Simulation summary

Formula	System	Theory	Remark	0 K thermochemical threshold energy [eV]
dissociative electron attachment to gas-phase HfFCl yielding HfCl⁻ + F	-	PBE0-D3(BJ)//ωB97X-D3(BJ)	not checked against measurements	6.24
gas-phase dissociative electron attachment e⁻ + iPr → CH3CH⁻ + CH3	parent molecule: isopropyl radical	ωB97M-V//ωB97X-D3(BJ)	not checked against measurements	3.86
the gas-phase ion-pair formation e⁻ + NHMe → CH2=NH⁺ + H⁻ + e⁻	parent molecule: methylaminyl radical	CCSD(T)//ωB97X-D3(BJ)	not checked against measurements	10.46
gas-phase ion-pair formation e⁻ + GaMe2(NMe2) → GaMe2⁺ + NMe2⁻ + e⁻	-	ωB97M-V//ωB97X-D3(BJ)	not checked against measurements	8.82
dissociative ionization of gas-phase SiOCl(OH) by electron impact to give SiO(OH)⁺ + Cl + 2e⁻	-	r2SCAN-D4//ωB97X-D3(BJ)	not checked against measurements	13.69
the gas-phase dissociative electron attachment e⁻ + WHCl3 → WHCl2 + Cl⁻	-	B2GP-PLYP-D3(BJ)//ωB97X-D3(BJ)	not checked against measurements	0.85
gas-phase dissociative ionization e⁻ + PCl2(NEt2) → PCl(NEt2)⁺ + Cl + 2 e⁻	-	B2GP-PLYP-D3(BJ)//ωB97X-D3(BJ)	not checked against measurements	9.80
gas-phase dissociative ionization e⁻ + GeMe3(CF3) → GeMe2(CF3) + CH3⁺ + 2 e⁻	-	PBE0-D3(BJ)//ωB97X-D3(BJ)	not checked against measurements	13.38
the gas-phase dissociative ionization e⁻ + RuCpCl → RuCl + Cp⁺ + 2 e⁻	-	PBE0-D3(BJ)//ωB97X-D3(BJ)	not checked against measurements	12.52
gas-phase dissociative electron attachment e⁻ + Rh(MeCp) → Rh⁻ + MeCp	-	CCSD(T)//ωB97X-D3(BJ)	not checked against measurements; an atom's spin-orbit lowering may be too small	2.11
gas-phase dissociative ionization e⁻ + Ta(OMe)3 → Ta(OMe)2⁺ + OCH3 + 2 e⁻	-	r2SCAN-D4//ωB97X-D3(BJ)	not checked against measurements; a ground state's spin is unsure	11.02
reaction ZrCl2I(g) + e⁻ → ZrCl2(g) + I⁻(g)	-	CCSD(T)//ωB97X-D3(BJ)	not checked against measurements	0.83
the gas-phase dissociative electron attachment e⁻ + Mo(O)H → MoH⁻ + O	-	CCSD(T)//ωB97X-D3(BJ)	not checked against measurements; some of this molecule's thresholds have a large triples correction; a ground state's spin is unsure; spin-contaminated	5.41
ion-pair production in the gas phase (e + HO2 → O2⁺ + H⁻ + e)	parent molecule: hydroperoxyl radical	B2GP-PLYP-D3(BJ)//ωB97X-D3(BJ)	not checked against measurements	13.53
the gas-phase dissociative ionization e⁻ + CH2FCHF2 → CHF2⁺ + CH2F + 2 e⁻	parent molecule: 1,1,2-trifluoroethane	PBE0-D3(BJ)//ωB97X-D3(BJ)	-	12.60
the gas-phase dissociative electron attachment e⁻ + ScCp → Sc + Cp⁻	-	r2SCAN-D4//ωB97X-D3(BJ)	not checked against measurements	2.26